DFT results

formula  space group  method  result
Ag3AmSe3  R-3  r2SCAN  J$_{s}$ 0.41 T; spin polarisation at the Fermi level 100 %
TiNi$_{7}$Sb$_{2}$As$_{2}$  I4/mmm  r2SCAN  E$_{form}$ -0.3 eV per atom